First-principles data

Dy2Ni3B6 [Cmmm]
functional: DFT (PBE)
bulk modulus B0: 189 GPa

LiBaMnO4 [P63]
functional: DFT (PBE)
largest atom-resolved magnetic moment: 1.37 Bohr magnetons
magnetic polarization J: 0.00 T
energetic preference for ferromagnetism over the lowest-lying alternative ordering: -2 meV per magnetic atom

U7Si2P [Cm]
functional: r2SCAN meta-GGA
E_f: -0.36 eV/atom

AgVP2S6 [P2/c]
functional: r2SCAN meta-GGA
calculated direct band gap: 0.56 eV